Calculated properties

LDA on PBEsol geometries gives randomly placed Nb atoms on Al sites in nickel monoaluminide (Pm-3m) (defect site fraction 6.1/100 overall, 12% on Al sites, spin-polarized with FM initial guess) an average local moment magnitude of 0.00 μ_B and a largest local magnetic moment magnitude of 0.00 μ_B.

PBEsol predicts that randomly placed Zr vacancies in Zr2Si (I4/mcm) (6.2 per 100 lattice sites, or 9% of the Zr sites, begun with parallel moments) (remark: from only one cell; not fully relaxed; relaxed without spin) has an average local moment magnitude of 0.00 μ_B and a largest local magnetic moment magnitude of 0.00 μ_B.

PBEsol gives randomly placed Si vacancies in scandium monosilicide (Cmcm) (defect site fraction 6.2/100 overall, 12% on Si sites, spin-polarized with FM initial guess) (remark: from only two cells; relaxed without spin) an average local moment magnitude of 0.00 μ_B and a largest local magnetic moment magnitude of 0.06 μ_B.

PBEsol gives antisite disorder in ruthenium aluminide (Pm-3m) (S = 0.91, where S = 1 is full order and S = 0 a random alloy, magnetic moments started ferromagnetic) an average local moment magnitude of 0.03 μ_B and a largest local magnetic moment magnitude of 1.30 μ_B.